First-principles data

Formula, Symmetry, Theory, Remark, Mean electron mass [electron masses]
AlAuIn4Te8, #111, r²SCAN, -, 0.12
Ag3BrCl3Na, #123, AM05, -, 0.26
As4BeMgSi2, #82, PBEsol, -, 0.44
AgFe2IO6, #146, r2SCAN+rVV10, doubtful, 7.34